We ran rev-vdW-DF2 on As substituting for Te (site 4 of 4) in WMo3Te8 in P-6m2 (1 in 24) and found that its lattice constant a is 3.532 Å, its lattice constant c is 27.80 Å, its mean distance from the doped site to its 3 nearest neighbours is 2.544 Å and its change in volume per atom is -1.373 %. When ZnScInO4(11-20) in R3m (5.1 Å thin film) is calculated with PBEsol, the electron affinity is 3.7 eV. We ran HSE06@PBE on Au replacing Ag in AgNO2 in Imm2 (1/8 substitution) and found that its calculated widest gap near the Fermi level is 2.499 eV and its calculated gap between filled and empty levels is 2.499 eV. We ran PBEsol on InF3(11-20) in R-3c (10.8 Å thin film) and found that its electron affinity is 6.6 eV. When Si2CN4(100) in Aea2 (5.5 Å thin film) is calculated with PET-OMAD-S (machine-learned potential), the surface energy is 1.3 J/m2. We ran PBE on the (11-20) surface of CuPt-ordered In2AsSb in R3m (9.1 Å film) and found that its ionization potential is 4.7 eV. When ordered InP0.2As0.8(100) in I-4 (9.6 Å thin film) is calculated with r²SCAN+rVV10 (remark: doubtful: it includes the strain energy of another functional's geometry), the surface energy is 1.0 J/m2. We ran PBEsol on AlBN2(010) in Cm (6.8 Å thin film) and found that its electron affinity is 2.7 eV. We ran PBEsol on Ir replacing Co in NiCo in P-6m2 (1/18 substitution) and found that its lattice constant a is 2.462 Å, its lattice constant c is 4.004 Å, its mean distance from the doped site to its 12 nearest neighbours is 2.496 Å and its change in volume per atom is 1.344 %. We ran PBE on Ag4SO in P-43m and found that its hole mass (harmonic mean over directions) is 0.534 m_e, its shear modulus (Hill average) is 1.36 GPa, its Young's modulus (Hill average) is 4.05 GPa, its elastic constant C11 is 58.58 GPa, its elastic constant C12 is 54.37 GPa and its elastic constant C44 is 1.01 GPa. We ran PBE on Ga replacing Si in ZnMgSiO4 in Imma (1/4 substitution) and found that its lattice constant a is 5.809 Å, its lattice constant b is 5.898 Å, its lattice constant c is 8.264 Å, its mean distance from the doped site to its 4 nearest neighbours is 1.883 Å and its change in volume per atom is 2.636 %. We ran r2SCAN on the neutral vacancy in Si in Ia-3 (cell size N_atoms = 32) and found that its mean outward shift of the defect site's first shell of neighbours is -0.376 Å and its largest shift of a host atom is 1.121 Å.